Simulation summary

BeCd3S4 [P-43m, no. 215], P substituting for S (P_{S}), 1 of 16 replaced
functional: r2SCAN
substitution energy E_sub: 2.73 eV

La2Ag3CuAl4 [C222, no. 21], Ba substituting for La (Ba_{La}), 1 of 6 replaced
functional: HSE06
substitution energy E_sub: 1.22 eV

HNiOF [R3m, no. 160], Pd substituting for Ni (Pd_{Ni}), 1 of 7 replaced
functional: HSE06
remark: doubtful: it includes the strain energy of another functional's geometry
substitution energy E_sub: 3.21 eV

L10 NiFe, Si substituting for Fe (Si_{Fe}), 1 of 16 replaced
functional: r2SCAN
substitution energy E_sub: -0.81 eV

Co2AlSi2 [P-3m1], Fe substituting for Co, 1 in 18
functional: PBEsol
substitution energy E_sub: 0.47 eV

CaCu3Se3 [R-3], Sc substituting for Ca, 1 in 4
functional: vdW-DF2
remark: doubtful: it includes the strain energy of another functional's geometry
substitution energy E_sub: 0.25 eV

GeSb2Se2Te2 [Cm], I substituting for Te (next to 3 Sb), 1 in 12
functional: HSE06
remark: doubtful: it includes the strain energy of another functional's geometry
substitution energy E_sub: 0.56 eV

keithconnite (Pd20Te7), Al substituting for Pd (Al_{Pd}) (site 1 of 4), 1 of 20 replaced
functional: HSE06
substitution energy E_sub: -0.85 eV

Pt5Zn2Al [Pbam], Ag substituting for Pt (next to 1 Al, 7 Pt and 4 Zn), 1 in 20
functional: PBEsol
substitution energy E_sub: 0.47 eV

Ti3NbGe8 [C222, no. 21], Hf substituting for Ti (Hf_{Ti}) (site 2 of 2), 1 of 6 replaced
functional: r2SCAN
substitution energy E_sub: -0.02 eV

wurtz-stannite Cu2HgSiS4, Ru substituting for Si (Ru_{Si}), 1 of 4 replaced
functional: LDA
remark: doubtful: it includes the strain energy of another functional's geometry
substitution energy E_sub: 2.16 eV

Rb2Sb2SSe3 [P1, no. 1], Cs substituting for Rb (Cs_{Rb}) (next to 1 S and 5 Se), 1 of 8 replaced
functional: HSE06
substitution energy E_sub: -0.02 eV

A15 Mo3Si [Pm-3n], Li substituting for Si, 1 in 8
functional: PBEsol
remark: doubtful
substitution energy E_sub: 2.15 eV

MgScIrPt [P4mm, no. 99], Cd substituting for Mg (Cd_{Mg}), 1 of 8 replaced
functional: rev-vdW-DF2
remark: doubtful: it includes the strain energy of another functional's geometry
substitution energy E_sub: 1.15 eV

IrAgCu6 [P4/mmm, no. 123], Cd substituting for Ag (Cd_{Ag}), 1 of 4 replaced
functional: MS-PBEl
remark: doubtful: it includes the strain energy of another functional's geometry
substitution energy E_sub: -0.11 eV

WV2O6 [P42/mnm], Mo substituting for W, 1 in 4
functional: PBEsol
remark: doubtful
substitution energy E_sub: 0.23 eV

tetragonal spinel ZnV2O4, Pb substituting for vanadium (Pb_{V}), 1 of 8 replaced
functional: optPBE-vdW
remark: doubtful: it includes the strain energy of another functional's geometry
substitution energy E_sub: 4.53 eV

BaNb4O6 [Cmmm, no. 65], P substituting for O (P_{O}) (4-fold site), 1 of 18 replaced
functional: MACE-MPA-0 (machine-learned potential)
substitution energy E_sub: 5.70 eV

PtPbBi6I12 [R-3], Cl substituting for I (2-fold site), 1 in 24
functional: r2SCAN+D3(BJ)
substitution energy E_sub: -0.45 eV

tungsten diarsenide [C2/m, no. 12], Ga substituting for W (Ga_{W}), 1 of 12 replaced
functional: r2SCAN
substitution energy E_sub: 1.43 eV

InGa2As3 [C222_1, no. 20], Pb substituting for In (Pb_{In}), 1 of 4 replaced
functional: PBEsol
remark: doubtful: it relaxed to a cell whose proportions differ from the given one's by over 8%
substitution energy E_sub: 1.16 eV

LaPd4Ge2 [P42/mnm], Al substituting for Ge, 1 in 8
functional: r2SCAN+SOC
remark: doubtful: it includes the strain energy of another functional's geometry
substitution energy E_sub: -0.20 eV

TaIr [Pmma, no. 51], Mn substituting for Ir (Mn_{Ir}) (site 1 of 2), 1 of 12 replaced
functional: optB86b-vdW
remark: doubtful: it includes the strain energy of another functional's geometry
substitution energy E_sub: 1.55 eV

MgPt3O6 [Cmmm, no. 65], Ca substituting for Mg (Ca_{Mg}), 1 of 6 replaced
functional: r2SCAN
substitution energy E_sub: -1.02 eV

ScNiAl [P31m, no. 157], Ge substituting for Al (Ge_{Al}), 1 of 9 replaced
functional: PET-OMAD-S (machine-learned potential)
substitution energy E_sub: -0.64 eV

SrCaZn2Sn2 [P3m1], Ba substituting for Sr, 1 in 4
functional: PBEsol
substitution energy E_sub: 0.10 eV

Zr3GeN [Cmcm, no. 63], O substituting for N (O_{N}), 1 of 6 replaced
functional: r2SCAN
substitution energy E_sub: -1.67 eV

CsScS2 [R3m], N substituting for S (site 2 of 2), 1 in 14
functional: r2SCAN
substitution energy E_sub: 3.79 eV

MgSc6SnN8 [P-42m, no. 111], C substituting for N (C_{N}) (next to 1 Mg and 3 Sc), 1 of 16 replaced
functional: r2SCAN+D3(BJ)-ATM
remark: doubtful: it includes the strain energy of another functional's geometry
substitution energy E_sub: 4.51 eV

strontium orthostannate [P4_2/ncm, no. 138], Te substituting for Sn (Te_{Sn}), 1 of 4 replaced
functional: r2SCAN+D3(BJ)-ATM
substitution energy E_sub: 3.73 eV

Sr3Sc2Cu2O5Se2 [I4/mmm, no. 139], S substituting for Se (S_{Se}), 1 of 4 replaced
functional: PET-MAD-S 1.6 (machine-learned potential)
substitution energy E_sub: -0.20 eV

Ti7As2S2 [Imm2, no. 44], Se substituting for S (Se_{S}), 1 of 6 replaced
functional: MACE-MPA-0 (machine-learned potential)
substitution energy E_sub: 0.85 eV